Computed values

With r²SCAN, we obtain for Sr2MgRhO6 (space group I4/m) a root-mean-square displacement of Sr along one axis at 0 K of 0.042 angstrom, a root-mean-square displacement of Mg along one axis at 0 K of 0.048 angstrom, a root-mean-square displacement of Rh along one axis at 0 K of 0.029 angstrom and a root-mean-square displacement of O along one axis at 0 K of 0.061 angstrom.
Calculations on barium osmium hydride (Ba2OsH6) (space group Fm-3m, #225) with r²SCAN yield a root-mean-square displacement of Ba along one axis at 0 K of 0.039 angstrom, a root-mean-square displacement of Os along one axis at 0 K of 0.033 angstrom and a root-mean-square displacement of H along one axis at 0 K of 0.142 angstrom.
Calculations on La2HfO5 (space group Pnma) with r²SCAN yield a root-mean-square displacement of La along one axis at 0 K of 0.036 angstrom, a root-mean-square displacement of Hf along one axis at 0 K of 0.028 angstrom and a root-mean-square displacement of O along one axis at 0 K of 0.060 angstrom.
With r²SCAN, we obtain for RhSn2 (space group Cmce) a root-mean-square displacement of Rh along one axis at 0 K of 0.037 angstrom and a root-mean-square displacement of Sn along one axis at 0 K of 0.036 angstrom.
With r²SCAN, we obtain for Mg(HSO4)2 (space group P21/c, #14) a root-mean-square displacement of Mg along one axis at 0 K of 0.054 angstrom, a root-mean-square displacement of H along one axis at 0 K of 0.141 angstrom, a root-mean-square displacement of S along one axis at 0 K of 0.045 angstrom and a root-mean-square displacement of O along one axis at 0 K of 0.066 angstrom.
Calculations on K4(CO3)2·3H2O (space group C2/c) with r2SCAN+rVV10 yield a root-mean-square displacement of K along one axis at 0 K of 0.061 angstrom, a root-mean-square displacement of H along one axis at 0 K of 0.134 angstrom, a root-mean-square displacement of C along one axis at 0 K of 0.057 angstrom and a root-mean-square displacement of O along one axis at 0 K of 0.076 angstrom.
Calculations on nickel oxide (Ni5O8) (space group C2/m, #12) with r2SCAN+U yield a root-mean-square displacement of Ni along one axis at 0 K of 0.035 angstrom and a root-mean-square displacement of O along one axis at 0 K of 0.050 angstrom.
With r²SCAN, we obtain for Pr2O2(CN2) (space group P-3m1, #164) a root-mean-square displacement of Pr along one axis at 0 K of 0.032 angstrom, a root-mean-square displacement of C along one axis at 0 K of 0.059 angstrom, a root-mean-square displacement of O along one axis at 0 K of 0.055 angstrom and a root-mean-square displacement of N along one axis at 0 K of 0.066 angstrom.